Computed values

Q: What does optB88-vdW//rev-vdW-DF2 give for the bond scission of adsorbed C2H4 that gives CH2CH* and H* on ruthenium (10-15) (remark: not checked against measurements)?
A: The reaction energy at infinite separation of the adsorbed species is 0.12 eV.

Task: estimate the RPBE//rev-vdW-DF2 result for the reaction Mo(CO)6* → Mo(CO)5* + CO* on Mo(110) (remark: this method puts whole depositions too far uphill).
Answer: reaction energy at infinite separation of the adsorbed species -0.84 eV